A nanosheet of HfSnPtS₆ (space group P312) (2 layers) was studied in EV93, where its electron affinity equals 4.41 eV. Within DFT (LDA), Ir₃Zn (space group P6̄m2) is found to have a density of electronic states g(E) within roughly 0.2 eV on either side of the Fermi level of 0.903 states/eV per atom and an average band velocity magnitude at EF of 4.211 10⁵ m/s. Within SevenNet-0 (machine-learned potential), a (100) slab of SrMgPdSi₂ (space group I4̄m2) (8.5 Å film) is found to have a surface energy γ of 0.70 J/m^2. Within DFT-HSE06, the (11-20) surface of Al2BPAs2 (space group P3m1) (7.5 Å film) is found to have a valence band maximum below the vacuum level of 5.64 eV. Within DFT-r2SCAN, the point defect Cs(K) in K₂HfNbO₆ (space group Fm3̄m) (1 in 8) is found to have an a-axis length of 8.174 angstrom, a mean dopant–neighbour distance over the 12 closest atoms of 2.949 angstrom and an atomic volume change ΔΩ/Ω0 of 1.067 %. Within r²SCAN+D4, a (010) slab of ZnInNO (space group Pmc2₁) (11.6 Å film) is found to have a surface energy γ of 1.90 J/m^2. The point defect Ru(Ir) (site 2 of 2) in TiCrIr₆ (space group P4/mmm) (1 in 24) was studied in DFT-PBEsol, where its density of electronic states g(E) within roughly 0.4 eV on either side of the Fermi level equals 0.755 states/eV per atom and its spin polarization P close to the Fermi level equals 9.04 %. MnFeGa (space group I4mm) was studied in DFT-HSE06 (remark: doubtful: it relaxed to a cell whose proportions differ from the given one's by over 8%), where its density of electronic states g(E) within roughly 0.4 eV on either side of the Fermi level equals 0.422 states/eV per atom, its spin polarization P close to the Fermi level equals -51.04 % and its maximum site-projected spin moment equals 4.058 μ_B. Ba₂Sr₇ (space group P3̄m1) was studied in MACE-MPA-0 (machine-learned potential), where its volume per atom equals 56.0 Å³ per atom. A nanosheet of NiTa₂Se₆ was studied in DFT-PBEsol, where its workfunction equals 5.16 eV. Pd substituting for Cu (site 2 of 5) in Ag4Cu5 (space group Cm) (1 in 20) was studied in DFT (LDA) (remark: doubtful: it includes the strain energy of another functional's geometry), where its substitutional energy equals -0.35 eV. Within SOGGA, Fe₅PtPdNi₃ (space group Amm2) is found to have a magnetic moment of 1.62 Bohr magnetons per atom. Within sX-LDA, a (100) slab of Rb₂HOCl (space group P2₁/m) (12.5 Å film) is found to have a valence band maximum below the vacuum level of 5.48 eV. Within vdW-DF3-opt1, LiAl₃Cu₁₂ (space group Im3̄m) is found to have a density of electronic states g(E) within roughly 0.4 eV on either side of the Fermi level of 0.301 states/eV per atom. TiCr2Te5S (space group Cm) was studied in HISS, where its calculated Eg equals 0.00 eV. Within DFT-PBEsol, the neutral point defect Oᵢ in TiW₂ (space group I4/mmm) (27-atom cell) is found to have a density of electronic states g(E) within roughly 0.4 eV on either side of the Fermi level of 0.752 states/eV per atom.